Ni₂Co₂Rh (space group Immm, No. 71) was studied in r²SCAN+rVV10 (remark: doubtful: it includes the strain energy of another functional's geometry), where its ΔE_mix vs. Immm RhCo₄ and Immm RhNi₄ equals 2.148 meV per atom.